Simulation summary

compound; space group; case; theory; remark; result
m-HfO2; -; silicon at the hafnium position neighboring lutetium at the hafnium position; PBE0; "some electrons of Lu_Hf–Si_Hf(-2) may be the host's own; some electrons of Lu_Hf–Si_Hf(-3) may be the host's own"; transition level above valence band (-2/-3) 5.63 eV
rock-salt YAs; Fm-3m; (111) surface, ending in half a plane of Y over As; r²SCAN; -; work function 1.90 eV
lithium titanium oxide Li2Ti6O13; C2/m; (20-1) surface plane, outermost layer Li (out of LiO), subsurface O, O (out of LiO) and Ti; r²SCAN; -; surface energy 0.69 J/m2
lanthanum nickel gallium antimonide La2Ni4GaSb3; P-4m2; (001) surface plane, outermost layer Ni, subsurface GaSb and, on the other side, outermost layer La, subsurface Sb; r²SCAN; -; "mean surface energy 1.32 J/m²; mean tensile surface stress averaged over directions -0.7 N/m"
zinc-blende Ge0.5Si0.5; -; aluminum interstitial, in the growth that favours it most; r2SCAN with HSE06 band edges; -; formation energy with Fermi level in mid gap 3.02 eV
cesium lithium mercury sulfide CsLiHgS2; Cmme; antisite mercury on the cesium sublattice; r2SCAN+rVV10 with HSE06 band edges; -; "zero phonon line (electron capture at charge +1) 2.14 eV; relaxation energy (electron capture at charge +1) 1.38 eV; mean phonon energy (electron capture at charge +1) 17 meV; lower bound on the Huang Rhys factor (electron capture at charge +1) 79.1; classical barrier to nonradiative capture (electron capture at charge +1) 0.10 eV; emission peak if radiative (electron capture at charge +1) 0.76 eV"
Ba3NiTa2O9; P-3m1; (01-12) surface, ending in half a plane of O over Ba, from the bulk band edges; r2SCAN+U; -; ionization potential 5.75 eV
AlN; F-43m; Pr on Al's site; r2SCAN with HSE06 band edges; -; emission width at 300 K (electron capture at charge +1) 0.56 eV
magnesium iridium aluminum boride Mg2Ir5AlB2; P4/mbm; (110) surface plane, outermost layer 2 Al, subsurface MgIr2; r²SCAN; -; work function 3.94 eV
Sc1.792In0.208O3; Ia-3; statistically disordered mixed crystal; HSE06; -; theoretical band gap 5.63 eV
SbSiTe3; R-3; Se on Te's site, in the growth that favours it most; r2SCAN+rVV10 with HSE06 band edges; -; formation energy with Fermi level in mid gap 0.17 eV
hexagonal perovskite BaNiO3; -; cobalt at the nickel position, in the growth that favours it most; r2SCAN with HSE06 band edges; -; "formation energy with Fermi level at valence band top (charge +1) -1.26 eV; formation energy with Fermi level at valence band top (charge 0) 0.06 eV; formation energy with Fermi level at valence band top (charge -1) 2.20 eV"